{"compound": "InNiSb", "space_group": "F-43m", "system": "(110) surface, 6.6 Å film", "method": "r²SCAN", "near-Fermi-level density of states (DOS, window half-width ≈ 0.2 eV) [states/eV per atom]": 0.580}